According to HSE, neutral antisite silver on the gallium sublattice (Ag_Ga) in GaAg2Ba4 (No. 166) (28-atom cell, from the pure elements) (remark: doubtful: it includes the strain energy of another functional's geometry) has a defect formation energy of 0.37 eV.
According to SevenNet-0 (machine-learned potential), a neutral P vacancy in EuAgP (P63/mmc) (24-atom cell, from the pure elements) has a defect formation energy of 2.44 eV.